Simulation summary

When the F-Nb pair ($\mathrm{F_{i}}$–$\mathrm{Nb_{Zr}}$) in monoclinic O$_2$Zr (charge -2, spin 1, about C1 symmetry, nucleus: Zr with 7 O at 2.03 to 2.30 Å, 3.39 Å from the atom with the most spin) is calculated with DD-PBE0 on HSE06 geometries (remark: hardly checked against measurements for such a metal; the isotropic part lacks core polarization), the b(⁹¹Zr) (axial hf coupling, A∥ = a + 2b) is 0.23 MHz. When the Si-C pair ($\mathrm{Si_{Hf}}$–$\mathrm{C_{O}}$) in HfO$_4$Zr [Pc, No. 7] (polar orthorhombic phase, Hf and Zr in alternate (001) planes, charge +1, spin 1/2, on the O site with 2 Hf and 1 Zr at a mean 2.11 Å, about C1 symmetry, nucleus: Zr with 7 O at 2.09 to 2.26 Å, 3.12 Å from the atom with the most spin) is calculated with HSE06 (remark: the isotropic part lacks core polarization), the b(⁹¹Zr) (axial hf coupling, A∥ = a + 2b) is -1.71 MHz.